Simulation summary

Q: What does GGA-PBEsol give for K4H3I (Pm-3m, cubic)?
A: The hole effective mass (harmonic mean over directions) is 3.937 m_e, the G_H is 8.10 GPa, the Young's modulus (Voigt–Reuss–Hill average) is 20.14 GPa, the highest Γ-point phonon frequency of the simulation cell is 427.9 cm^-1, the ν_H is 0.244 and the speed of sound (longitudinal, polycrystalline) is 3.577 km s⁻¹.

Q: What does GGA-PBE give for cubic SrF2 (remark: doubtful)?
A: The hole effective mass (harmonic mean over directions) is 2.285 m_e.

Task: estimate the r²SCAN result for ordered Rb0.75Li0.25I (Pm-3m, cubic).
Answer: hole effective mass (harmonic mean over directions) 1.069 m_e

Task: estimate the GGA-PBEsol result for zinc-blende BeS (uniaxial strain ε = +2.4% along [111]).
Answer: hole effective mass (harmonic mean over directions) 0.459 m_e, strain energy 4.491 meV atom⁻¹ and stress along the uniaxial loading direction (positive for tension) 4.436 GPa